DFT results

Q: What does r2SCAN meta-GGA give for AuZn₅ (P-62m) (2.5 GPa)?
A: The volume is 14.2 Å³/atom.

Q: What does r2SCAN+D3(BJ) give for gallium(II) selenide (GaSe) (Fm-3m)?
A: The density of states within about 0.2 eV of the Fermi level is 0.397 states/eV per atom, the mean Fermi velocity is 10.04 10⁵ m/s and the energy relative to the R-3m structure is 267.1 meV/atom.